hybrid DFT (HSE06) predicts that a C atom (bonded to 1 H at 1.09 Å and 3 Si at 1.98 to 2.02 Å; 4.5 Å from the defect's centre; 0.5 Å into the amorphous SiO2 from the interface at the Si face (0001) of 4H-SiC) at an O vacancy with added 2 H (charge 0; 1.3 Å into the amorphous SiO2 from the interface at the Si face (0001) of 4H-SiC) in a stack of nitrided SiO2 layer on the basal faces of 4H-SiC (remark: one small model of the interface) has an intrinsic-atomic-orbital (IAO) charge of C (ground state) of -0.79 e.